Computed values

We ran WC on Au3Sn2Bi(010) surface (P2_1/m, #11) (d_slab = 6.3 Å) (remark: doubtful: it includes the strain energy of another functional's geometry) and found that its surface energy is 0.84 J/m2.

When V4Pd5(001) surface (I4/mmm, #139) (d_slab = 3.7 Å) is calculated with GGA-PBEsol, the surface energy is 2.14 J/m2.

When TiV(001) surface (P4/nmm, #129) (d_slab = 12.9 Å) is calculated with HSE (remark: doubtful: it includes the strain energy of another functional's geometry), the surface energy is 1.48 J/m2.

When WN2(10-11) surface (P6_422, #181) (d_slab = 11.9 Å) is calculated with GGA-PBEsol, the surface energy is 1.67 J/m2.

We ran SG4 on Ta3In(110) surface (P4/mmm, #123) (d_slab = 7.2 Å) and found that its surface energy is 2.24 J/m2.

We ran r²SCAN on the (110) surface of Y2V2O7 (C2/m) (5.3 Å film) and found that its surface energy is 1.13 J/m2.

When CoCuAl5(11-20) surface (R3m, #160) (d_slab = 7.0 Å) is calculated with vdW-DF-C09 (remark: doubtful: it includes the strain energy of another functional's geometry), the surface energy is 1.66 J/m2.

We ran PET-MAD-S 1.6 (machine-learned potential) on KRhSe2(10-10) surface (P-3m1, #164) (d_slab = 9.9 Å) and found that its surface energy is 0.51 J/m2.

When AuAg8(100) surface (I4/mmm, #139) (d_slab = 12.9 Å) is calculated with r²SCAN, the surface energy is 1.07 J/m2.

When TaIr2(001) surface (I4_1/amd, #141) (d_slab = 12.0 Å) is calculated with vdW-DF-cx (remark: doubtful: it includes the strain energy of another functional's geometry), the surface energy is 3.68 J/m2.

We ran PET-OMat-S (machine-learned potential) on NiAuIn2(10-10) surface (P-3m1, #164) (d_slab = 14.4 Å) and found that its surface energy is 0.61 J/m2.

When the (010) surface of CuSn2As3 (Cc) (18.7 Å film) is calculated with MACE-MPA-0 (machine-learned potential), the surface energy is 0.42 J/m2.